formula, space group, functional, result
GaPdZr₂, Amm2, r²SCAN, quadrupole coupling size (Ga) 27.5 MHz; highest NQR line (Ga) 13.8 MHz
AlGa₃Ag₄Ca₂, P4̄m2, r²SCAN, quadrupole coupling size (Al) 4.30 MHz; highest NQR line (Al) 1.29 MHz
Sr₂N₂F, C2/c, r²SCAN, quadrupole coupling size (N) 2.29 MHz; highest NQR line (N) 1.94 MHz; field gradient Vzz (F) -0.94 ×10²¹ V/m²; field gradient's asymmetry (F) 0.28
InZnSr₂, P4/mmm, r²SCAN, quadrupole coupling size (Zn) 3.22 MHz; highest NQR line (Zn) 0.967 MHz; field gradient Vzz (In) 7.43 ×10²¹ V/m²; field gradient's asymmetry (In) 0.00; quadrupole coupling size (In) 139 MHz; highest NQR line (In) 23.1 MHz
CuSbF₅, C2/c, r2SCAN+U+rVV10, quadrupole coupling size (Sb) 404 MHz; highest NQR line (Sb) 121 MHz
MnLa₄OS₆, P6₃mc, r²SCAN, quadrupole coupling size (O) 0.542 MHz; highest NQR line (O) 0.163 MHz
GaKRb₂As₂, Ibam, r2SCAN+rVV10, quadrupole coupling size (K) 5.22 MHz; highest NQR line (K) 2.74 MHz; field gradient Vzz (Ga) 0.67 ×10²¹ V/m²; field gradient's asymmetry (Ga) 0.85; quadrupole coupling size (Ga) 2.75 MHz; highest NQR line (Ga) 1.53 MHz
ordered LaMg₁.₅Zn₀.₅, R3̄m, r²SCAN, quadrupole coupling size (Mg) 3.91 MHz; highest NQR line (Mg) 1.16 MHz; field gradient Vzz (Zn) 3.23 ×10²¹ V/m²; field gradient's asymmetry (Zn) 0.00; quadrupole coupling size (Zn) 9.54 MHz; highest NQR line (Zn) 2.86 MHz